DFT results

Q: What does PET-OMat-S (machine-learned potential) give for LaAgAl4Ge2 (R-3m, rhombohedral)?
A: The formation energy is -0.3 eV/atom.

Task: estimate the r2SCAN result for Cu2CoSiO5 (C2/m, monoclinic).
Answer: formation energy -1.6 eV/atom

Q: What does LDA give for Ca6Sb5P (P31m, trigonal)?
A: The formation energy is -1.0 eV/atom.

Task: estimate the HSE06 result for La2YAg6Al6 (Fmmm, orthorhombic).
Answer: formation energy -0.3 eV/atom

Q: What does HSE06 give for Ta2Mo2C3 (C2/m, monoclinic) (remark: doubtful: it includes the strain energy of another functional's geometry)?
A: The formation energy is -0.5 eV/atom.

Q: What does PBEsol give for cobalt phosphosulphide (P2_1/c, monoclinic)?
A: The formation energy is -0.7 eV/atom.

Q: What does AM05 give for Cd3Zn3Se5Te (Cm, monoclinic) (remark: doubtful: it includes the strain energy of another functional's geometry)?
A: The formation energy is -0.5 eV/atom.

Task: estimate the PBEsol result for NaNdSe2 (R-3m, rhombohedral).
Answer: formation energy -1.6 eV/atom